Calculated properties

compound, symmetry, case, method, remark, result
Ni, Fm-3m, "Cr migration by the vacancy mechanism, path: the lowest for long-range travel, on Ni's site, paired with a vacancy of Ni", RPBE, a rival form or path lies close; this method missed its lab check, "migration barrier at a hydrostatic volumetric strain of -1.5% 1.040 eV; migration barrier at a hydrostatic volumetric strain of +1.5% 0.977 eV; diffusion barrier with -2% equibiaxial strain applied in the (111) plane (most favourable orientation) 1.048 eV; diffusion barrier with +2% equibiaxial strain applied in the (111) plane (most favourable orientation) 0.947 eV; diffusion barrier for the most favourable orientation under uniaxial [100] loading, strain -1% 0.976 eV; diffusion barrier for the most favourable orientation under uniaxial [100] loading, strain +1% 0.938 eV"
c-boron nitride, -, "diffusion of interstitial Fe, path: the lowest for long-range travel, charge 0", DFT (r2SCAN), a rival form or path lies close; not checked against measurements, "migration barrier at a hydrostatic volumetric strain of -1.5% 1.258 eV; migration barrier at a hydrostatic volumetric strain of +1.5% 1.180 eV; diffusion barrier with -2% equibiaxial strain applied in the (001) plane (most favourable orientation) 1.139 eV; diffusion barrier with +2% equibiaxial strain applied in the (001) plane (most favourable orientation) 1.013 eV; diffusion barrier for the most favourable orientation under uniaxial [110] loading, strain -1% 1.165 eV; diffusion barrier for the most favourable orientation under uniaxial [110] loading, strain +1% 1.072 eV"